DFT results

In<sub>3</sub>PSb<sub>2</sub> (P3m1)
functional: r2SCAN meta-GGA
remark: without LO-TO splitting
highest zone-center phonon: 297 cm-1

TaPdGe (P-62m)
functional: HSE06 hybrid DFT
calculated band gap: 0.00 eV

Ti<sub>2</sub>VC<sub>2</sub>Si (P-6m2)
functional: MS-B86bl
volume: 11.5 Å³/atom

Rb5AuI4 (I4/mmm), +1.5% biaxial strain in the (001) plane
functional: PET-OMat-S (machine-learned potential)
volume: 52.7 Å³/atom

ZnPbF<sub>6</sub> (R-3), +3% uniaxial deformation along [1-100]
functional: AM05
remark: without LO-TO splitting
highest zone-center phonon: 502 cm-1

WMo<sub>2</sub> (Fmmm)
functional: DFT (PBEsol)
bulk modulus: 295 GPa

Cd2Pb2BiAs3 (C2)
functional: r2SCAN meta-GGA
density of states within about 0.2 eV of the Fermi level: 0.067 states/eV per atom

Ga<sub>5</sub>Al<sub>3</sub>P<sub>5</sub>As<sub>3</sub> (P3m1)
functional: PET-OMAD-S (machine-learned potential)
formation energy: -0.41 eV/atom